* interstitial H near the SiO₂/Si₀.₅Ge₀.₅(001) interface, with the Si₀.₅Ge₀.₅ strained to Si, 8.6 Å into the Si0.5Ge0.5 from interface 1, bonded to 1 Ge + 1 Si at charge +1, bonded to 1 Si at charge -1: r2SCAN (remark: one site in one model; shallow levels aren't counted; includes a wider rearrangement of the stack) thermodynamically stable charge state for E_F at the Si₀.₅Ge₀.₅ valence band maximum 1 e, stable charge state at the CBM of Si₀.₅Ge₀.₅ -1 e
* c-BN, oxygen-hydrogen pair (O_N–Hᵢ), charge +1, spin 1/2, about C3v symmetry, nucleus: N with 4 B at 1.54 to 1.57 Å, 4.54 Å from the atom with the most spin, mean of 3 alike: HSE06 (remark: this charge is never the stable one) a_iso(¹⁴N) 3.50 MHz, dipolar hyperfine coupling T of ¹⁴N (A∥ = A_iso + 2T) 0.49 MHz, ¹⁴N nuclear quadrupole coupling constant -0.19 MHz, quadrupolar asymmetry parameter η_Q 0.43, ∫(ρ↑ − ρ↓) dV over the atom's Voronoi cell 0.008 electrons, s-orbital spin population in the atom's PAW sphere 0.001 electrons
* gas-phase reaction InCp + CH₃OH = In(CH₃O) + CpH: CCSD(T)//ωB97X-D3(BJ) ΔH of reaction at 298 K 76.8 kJ mol⁻¹
* orthorhombic MoN in Pnma, beryllium interstitial (Beᵢ): r2SCAN (remark: not checked against measurements; the perfect host can distort, which makes this less sure) E_sol(Be) vs. bulk Be 2.02 eV
* monoclinic Ga₂O₃, calcium-lithium pair (Ca_Ga–Li_Ga), charge 0, spin 1/2, on the Ga site with 4 O at a mean 1.84 Å and the Ga site with 6 O at a mean 2.00 Å, about C1 symmetry, nucleus: O with 1 O at 1.31 Å, 1 Li at 1.92 Å and 1 Ga at 2.00 Å, 1.31 Å from the atom with the most spin: HSE06 principal component of A(¹⁷O) with the smallest absolute value 33.5 MHz, principal component of A(¹⁷O) with the second-largest magnitude 38.1 MHz, ¹⁷O HFC principal value A_ii (greatest in magnitude) -194 MHz, core-polarization contribution to the ¹⁷O isotropic hyperfine coupling constant 62.8 MHz
* rutile TiO₂ in P4₂/mnm, substitutional magnesium on the titanium site (Mg_Ti), net spin 1 μB at charge -1 and 0 μB at charge -2: DD-r2SCAN + one-dimensional multiphonon theory with HSE06 coupling (remark: one charge is never the lowest (negative U); depends on the cell's size; other routes probably dominate; such values missed their lab check badly, and real capture can be far faster) σ_n(T = 300 K) for direct multiphonon capture of an electron at a defect of charge -1 1.4e-23 cm²
* amorphous In-Ga-Zn-O (In:Ga:Zn = 5:1:6), Zn atom (bonded to 4 O at 1.92 to 2.11 Å), defect-free, quenched sample 5: HSE06 on r2SCAN geometries (remark: such values missed their lab check; a learned potential made the glass) ⁶⁷Zn quadrupole coupling constant (C_Q) 30.8 MHz
* cubic Y₂O₃, gold interstitial (Auᵢ), in the lowest form on its migration path: HSE06 (remark: a rival form or path lies close; not checked against measurements) lowest diagonal component of the elastic dipole tensor in its principal axes, for charge state -1 and a Fermi level at the valence band edge (positive if it swells the crystal) 13.2 eV, intermediate principal value of the elastic dipole tensor (positive = expansive) for charge state -1, Fermi level at the VBM 26.1 eV, largest principal value of the elastic dipole tensor in charge state -1 with the Fermi level at the VBM (positive for lattice expansion) 29.2 eV
* amorphous oxide of In and Ga in the atomic ratio 1:2, In atom (bonded to 5 O; 3.84 Å from the defect) at an O vacancy (charge +2; the missing O was bonded to 1 In and 2 Ga; nearest metals In at 2.1 Å, Ga at 2.2 Å, Ga at 2.4 Å, Ga at 3.0 Å and Ga at 3.7 Å): HSE06 on r2SCAN geometries (remark: such values missed their lab check, which had only other elements; a learned potential made the glass; includes a lasting rearrangement of the glass) ¹¹⁵In nuclear quadrupole coupling constant (C_Q) 194 MHz
* w-AlN, germanium-silicon pair (Ge_Al–Si_Al), charge -1, spin 1/2, about Cs symmetry, nucleus: Al with 4 N at 1.87 to 1.92 Å, 2.86 Å from the atom with the most spin, mean of 2 alike: HSE06 (remark: this charge is never the stable one; the isotropic part lacks core polarization) smallest-magnitude principal component of A(²⁷Al) -0.30 MHz, aluminum-27 A-tensor principal value ranked second by magnitude -9.66 MHz, aluminum-27 A-tensor principal value with the largest magnitude -9.97 MHz
* wurtzite GaN, substitutional mercury on the gallium site (Hg_Ga), charge 0, spin 1/2, about Cs symmetry, nucleus: Ga with 4 N at 1.92 to 1.95 Å, 4.79 Å from the atom with the most spin, mean of 2 alike: HSE06 (remark: the isotropic part lacks core polarization) ⁶⁹Ga principal hyperfine coupling constant (smallest in magnitude) -8.35 MHz, intermediate-magnitude principal value of the ⁶⁹Ga hyperfine tensor -10.3 MHz, ⁶⁹Ga principal hyperfine coupling constant (largest in magnitude) -10.9 MHz
* the reaction SiH3OC(CF3)(CHC(CF3)(O))* → hfac* + SiH3* on Ir(111), hfac: hexafluoroacetylacetonate: r2SCAN+rVV10//rev-vdW-DF2 (remark: not checked against measurements) ΔE_r (each adsorbed species calculated separately) -2.48 eV
* clean Si(001) 2×1, neutral S atom on Si's site, 2.36 nm² cell: r2SCAN+rVV10 (remark: its electronic state is in doubt; the reference's carrier lies at the surface, so it depends on that one's depth) ⟨d(S–host)⟩, layer 3, under a dimer row 2.38 angstrom, average S–host bond length, fourth atomic layer, between dimer rows 2.46 angstrom
* amorphous In-Ga-Zn oxide (In:Ga:Zn = 1:4:1), Ga atom (bonded to 4 O; 3.72 Å from the defect) at an O vacancy holding one H (charge -1; as H on metal; the missing O was bonded to 1 In and 2 Ga; nearest metals In at 1.8 Å, Ga at 1.8 Å, Ga at 2.4 Å, Ga at 3.2 Å and Ga at 3.3 Å): LAK on r2SCAN geometries (remark: such values missed their lab check; a learned potential made the glass; metals trap two of the electrons, and in HSE06 such forms are almost never as stable as charge +1) ⁷¹Ga quadrupolar coupling constant C_Q 18.0 MHz
* the product complex of the gas-phase protolysis Mo((CH3)3CN)2(N(CH3)2)2 + HI → Mo((CH3)3CN)2(N(CH3)2)I + HN(CH3)2, singlet: r2SCAN-D4//ωB97X-D3(BJ) (remark: not checked against measurements) ΔH_298 with respect to the isolated reactants -129.4 kJ mol⁻¹
* cubic Ni in Fm3̄m, sulfur interstitial migration, ferromagnetic, under 1 bar each of H2S and H2, as if the solution stayed dilute and no compound formed: r2SCAN + harmonic transition-state theory on rescaled RPBE geometries and vibrations (remark: not checked against measurements; this functional tends to overestimate metals' moments) log10 P (permeability in atoms/m/s, T = 100 °C) -30.0, log10 P (permeability in atoms/m/s, T = 400 °C) -7.4, log10 P (permeability in atoms/m/s, T = 800 °C) 3.2
* theta-Al2O3 in C2/m, Mg on Al's site next to Mg on Al's site, charge +1, spin 3/2, on the Al site with 4 O at a mean 1.77 Å and the Al site with 6 O at a mean 1.93 Å, about C1 symmetry, nucleus: O with 2 Al at 1.82 to 1.92 Å and 1 Mg at 1.93 Å, 3.1 Å from the atom with the most spin: PBEsol on HSE06 geometries ¹⁷O isotropic hyperfine coupling constant -8.46 MHz, A_dip(¹⁷O) (A∥ = A_iso + 2A_dip) -24.4 MHz, ¹⁷O quadrupole coupling constant -6.12 MHz, ∫(ρ↑ − ρ↓) dV over the atom's Voronoi cell 0.469 electrons
* bare rutile SnO2(110), ordered monolayer of the thiol C11H24S (R-SH → RS* + H*, R = undecyl, H* on a surface anion), 4.66 molecules per nm², 2 per cell: rev-vdW-DF2 (remark: not checked against measurements; sensitive to the slab's thickness) energy change per molecule on reaction of the gas with the uncoated surface (negative if energy is released) -2.06 eV, SAM formation energy per area vs the unfunctionalized surface and gas-phase precursor (favorable when negative) -9.6 eV/nm²
* freestanding (111)-oriented monoclinic HfO₂ (P21/c) thin film with a thickness of 3 cation layers, with 4 × (O replaced by 2 F) on each face per 49 Å² cell: r2SCAN on r2SCAN+rVV10 geometries (remark: not checked against measurements) surface energy σ (mean of both faces, relative to the crystal and free HF and H2O at 0 K) -0.88 J/m², energy above the monoclinic bulk (space group P21/c), with HF and H₂O referenced to the free molecules at 0 K -445.0 meV per cation, oxygen-to-fluorine substitution energy of the bare film per O replaced by 2 F (reactant HF, byproduct H₂O, negative if favorable) -1.781 eV
* cubic OsSi in Pm3̄m, free-standing wire, 0.47 nm across and running along [100],, 4 atoms per repeat, as Os2Si2, 300 K, current along the wire: PBEsol on rescaled r2SCAN geometries (remark: not checked against measurements; run without spin, though it may be magnetic) conductance in the ballistic limit (Fermi energy shifted by -0.2 eV) 3.24 G₀, conductance in the ballistic limit (Fermi energy shifted by -0.1 eV) 2.59 G₀, conductance in the ballistic limit (Fermi energy shifted by +0.1 eV) 4.00 G₀, conductance in the ballistic limit (Fermi energy shifted by +0.2 eV) 4.56 G₀
* Ga vacancy with added 2 H near the interface of Si3N4 on the polar faces of Al0.25Ga0.75N, 3.2 Å into the Al0.25Ga0.75N from interface 1, the metal face, (0001), of Al0.25Ga0.75N against Si3N4: HISS (remark: one site in one model; the defect moves or rebonds away from this site; includes a wider rearrangement of the stack; not checked against measurements) −ΔE for the capture of 2 free H atoms, with q = +2 before and after capture 9.10 eV
* 4H-SiC, complex formed by substitutional vanadium on the silicon site and a hydrogen interstitial, 4H polytype, charge -1, spin 1/2, on the hexagonal site of Si, about Cs symmetry, nucleus: V with 1 H at 1.66 Å and 4 C at 1.97 to 2.07 Å, part of the defect and with the most spin: r2SCAN on HSE06 geometries (remark: transition-metal guests' couplings missed their lab check; the orbital term is left out, and may be large) A_iso(⁵¹V) -23.9 MHz, ⁵¹V anisotropic hyperfine coupling constant b (A_∥ = A_iso + 2b) -81.9 MHz
* initially bare α-quartz SiO2(0001), closed by siloxane bridges, after replacing 1.4 O per nm² by 2 Cl each, reaction O(surface) + 2 HCl(g) → 2 Cl(surface) + H2O(g), 1.44 nm² cell: RPA@PBEsol//r2SCAN+rVV10 (remark: not checked against measurements; a rebuilt layer, which a real surface needn't reach) mean energy change of the reaction on going from zero to this coverage 0.26 eV
* the gas-phase protolysis Ti(CH3O)2I2 + CH3OH → Ti(CH3O)3I + HI: PW6B95-D3(BJ)//ωB97X-D3(BJ) (remark: the same calculation in ωB97M-V missed its lab check on activation energies; the saddle lies below the separated products) ΔH‡(298 K) relative to separated reactants on the singlet surface 1.8 kJ mol⁻¹
* IrCl(CO)₃ adsorbed on Si-terminated IrSi(011) (axes b < a < c) precovered with 10.2 H per nm², 1.57 nm² cell: optB88-vdW//rev-vdW-DF2 (remark: the same calculation in rev-vdW-DF2 missed its lab check on clean surfaces; the layer rearranges into a higher form than its reference, and a lower one may exist; an adsorbed state may be short-lived; it may split as it lands) shift in adsorption energy vs. the clean surface (positive if weaker) 0.99 eV
* hexagonal La₂O₃ in P3̄m1, substitutional carbon on the oxygen site (C_O), net spin 1 μB at charge +5 and 0 μB at charge +4, in a metastable form at charge +5: HSE06 (remark: it has rearranged away from the named sites; one charge is never the lowest (negative U); an unsure charge correction; the host also self-traps holes; such energies were too low in their lab check) vertical absorption energy for exciting a valence band electron to the defect at charge +5 2.16 eV
* amorphous Ga-Zn oxide (Ga:Zn = 5:1), Ga atom (bonded to 4 O; 2.81 Å from the defect) at an O vacancy holding one H (charge +1; as H on metal; the missing O was bonded to 2 Ga and 1 Zn; nearest metals Ga at 1.6 Å, Zn at 2.3 Å, Ga at 2.8 Å, Ga at 2.8 Å and Ga at 3.2 Å): r2SCAN (remark: not checked against measurements; a learned potential made the glass; without the cell's charged background, about 0.2 eV higher per unit of positive charge; with the core hole its sign may differ) initial-state chemical shift of the Ga 1s binding energy from its mean in the defect-free film 0.60 eV, initial-state Ga 1s core-level binding energy shift relative to the same atom in the defect-free structure 0.55 eV
* rocksalt PbS, substitutional antimony on the sulfur site (Sb_S): DD-RSH-CAM (remark: this method missed its lab check) maximum stable charge state, q_max 0.00 e, lowest stable defect charge state -1 e
* cubic InP in F4̄3m, nitrogen-hydrogen pair (N_P–Hᵢ), charge +1, C3v symmetry, local vibrational mode: the highest of 4, mainly a stretch of N-H: r2SCAN harmonic wavenumber 3332 cm⁻¹, harmonic vibrational frequency (64-site supercell, single k-point) 3338 cm⁻¹, harmonic frequency with the defect's H replaced by D 2432 cm⁻¹, harmonic LVM frequency (defect nitrogen as ¹⁵N instead of ¹⁴N) 3325 cm⁻¹
* amorphous In-Ga-Zn oxide (In:Ga:Zn = 5:1:3), O atom (bonded to 4 In; to 4 In and 1 Zn without the defect; 3.51 Å from the defect) at an O vacancy holding one H (charge -1; as H on metal; the missing O was bonded to 2 In and 2 Zn; nearest metals In at 1.7 Å, In at 2.0 Å, Zn at 2.3 Å, Zn at 2.9 Å and Ga at 3.6 Å): HSE06 on r2SCAN geometries (remark: such values missed their lab check; a learned potential made the glass; it may ionize in a larger cell; metals trap two of the electrons, and in HSE06 such forms are almost never as stable as charge +1; the sign means little, as η is near 1) ¹⁷O quadrupolar coupling constant C_Q 2.54 MHz
* amorphous In-Ga-Zn-O (In:Ga:Zn = 1:2:1), O atom (bonded to 1 In and 2 Ga at 1.83 to 2.21 Å), defect-free, quenched sample 5: r2SCAN (remark: such values missed their lab check; a learned potential made the glass) ¹⁷O quadrupolar coupling constant C_Q 4.48 MHz, η_Q 0.31
* reaction Zr(CH3O)(MeCp)(CH3)* → Zr(CH3O)(MeCp)* + CH3* on Si-terminated ZrSi2(021) (axes c < a < b): r2SCAN+rVV10//rev-vdW-DF2 (remark: the same calculation in rev-vdW-DF2 missed its lab check; DFT didn't follow the whole path) activation energy from the adsorbed reactant 0.24 eV